[harmonic transition-state theory on r2SCAN+rVV10//rev-vdW-DF2] surface reaction SiH2Cl2* ⟶ SiHCl2* + H* over Si-terminated MnP-type RhSi (011) (b < a < c) bearing 12.6 Si per nm² of precoverage, in-plane cell area 1.58 nm² (remark: the same calculation in rev-vdW-DF2 missed its lab check on clean surfaces' barriers; the search may have missed a lower arrangement of the layer): log10 k_fwd (s⁻¹) at 200 °C = 7.5, log10 k_fwd (s⁻¹) at 300 °C = 8.1, log10 k_fwd (s⁻¹) at 400 °C = 8.6, log10(k_rev/s⁻¹) at 300 °C, per site at unit coverages = 0.4, log10 of the fraction of gas-phase collisions with the surface that lead to reaction at 300 °C = -4.2